Computed values

orthorhombic strontium zinc oxide (space group Pnma), (102) face by r²SCAN -> surface energy 1.17 J/m²
L12 FeNi₃, (221) face by r²SCAN -> surface energy 2.52 J/m²
hexagonal Al₃RhSc₃Si₂ (space group P6̄2m), (213̄1) face by r²SCAN -> surface energy 1.71 J/m²
Fe3Co4 (space group I4/mmm), (001) surface by r²SCAN -> surface energy 2.79 J/m²
RbNa2P (space group Fm-3m), (331) surface by r2SCAN+rVV10 -> surface energy 0.36 J/m²
tetragonal CaIr₂Zr₂ (space group I4/mmm), (001) face by r²SCAN -> surface energy 1.29 J/m²
trigonal In₂N₂TaTi₃ (space group P3m1), (101̄1) face by r²SCAN -> surface energy 1.63 J/m²
HfOS (space group P213), (210) surface by r2SCAN+rVV10 -> surface energy 1.36 J/m²
brownmillerite In₂O₅Sr₂, (011) face by r²SCAN -> surface energy 1.19 J/m²
monoclinic AlGaTe₃ (space group Cc), (110) face by r2SCAN+rVV10 (remark: may be polar) -> surface energy 0.55 J/m²
orthorhombic HfO₄Sn (space group Cmmm), (010) face by r²SCAN -> surface energy 1.40 J/m²
CrB-type tantalum monoboride, (150) face by GGA-PBEsol -> surface energy 3.91 J/m²
tetragonal MnSeTe₄Zn₄ (space group I4̄), (132) face by r²SCAN -> surface energy 0.34 J/m²
orthorhombic Si₃Y₂Zn (space group Imm2), (101) face by r²SCAN -> surface energy 1.18 J/m²
YPS4 (space group I41/acd), (100) surface by r²SCAN -> surface energy 0.35 J/m²
B-tantalum(V) oxide (space group C2/c), (010) face by r²SCAN -> surface energy 1.17 J/m²
monoclinic CrO₇P₂ (space group P2₁), (001) face by r²SCAN -> surface energy 0.72 J/m²
LaPt2GaSi (space group P4/nmm), (112) surface by r²SCAN -> surface energy 1.18 J/m²
tetragonal GeLi₂MgTe₄ (space group I4̄), (101) face by r²SCAN (remark: may be polar) -> surface energy 0.37 J/m²
monoclinic antimony monoiodide (space group C2/m), (601̄) face by r2SCAN+rVV10 -> surface energy 0.15 J/m²
tetragonal SiTeTh (space group I4/mmm), (001) face by r2SCAN+rVV10 -> surface energy 0.38 J/m²
Th2Zn17-type Sm2Fe15Al2 (space group R-3m), (10-11) surface by r²SCAN -> surface energy 1.82 J/m²
tetragonal CuF₆Nb (space group P4₂/mcm), (001) face by r2SCAN+rVV10 (remark: perhaps lowered by a distortion) -> surface energy 0.25 J/m²
orthorhombic yttrium scandate (space group Pnma), (010) face by r²SCAN -> surface energy 1.43 J/m²